Compound; Space group; Theory; Volume [Å³ per atom]
barium metasilicate; P2_12_12_1, no. 19; r²SCAN; 16